Computed values

## Mg2NiO4 (#74)
r2SCAN+U results
net spin moment: 0.00 μB per atom

## BaFeRhP2 (#119)
r²SCAN results
net spin moment: 0.00 μB per atom

## Rb2LiNiF6 (#139)
r2SCAN+U results
net spin moment: 0.10 μB per atom

## K4YNp3Se8 (#166)
r2SCAN+rVV10 results
net spin moment: 0.75 μB per atom